Simulation summary

A surface In atom (bonded to 3 P, and to C of the adsorbate; level with the adsorbate-free surface's top heavy atom) beside the adsorbed product of the step InMe3 → InMe2* + Me* on pristine InP(110) (at a coverage of 0.68/nm²) was studied in r2SCAN ΔSCF on r2SCAN+rVV10 geometries (remark: its lab check passed, but had no case like this; the product may have lower forms), where its indium 3d5/2 core-electron binding energy shift (ΔCEBE) from the same level in the substrate equals -0.39 eV, its initial-state component of the In 3d5/2 binding energy shift with respect to the substrate line equals -0.65 eV and its final-state term of ΔE_B(In 3d5/2) relative to the substrate peak equals 0.26 eV.

A surface In atom (bonded to 5 O, and to Cl of the adsorbate; 0.8 Å below the adsorbate-free surface's top heavy atom) beside reacted ZrCl4 (split into Cl3Zr (on In and O) and Cl (on In)) on In₂O₃(111) (bixbyite, clean surface) (at a coverage of 0.56/nm²) was studied in HSE06 ΔSCF on r2SCAN+rVV10 geometries (remark: its lab check passed, but had no case like this; other products may be lower), where its indium 3d5/2 core-electron binding energy shift (ΔCEBE) from the same level in the substrate equals -0.10 eV.